formula & system & method & remark & energy of the heaped or upright form less the flat-lying form [eV] \\
\hline
Ir_5 cluster supported on a WS$_{2}$ monolayer & unreacted with the surface & GGA-PBEsol & the same calculation in r2SCAN+rVV10 missed its lab check & -1.36 \\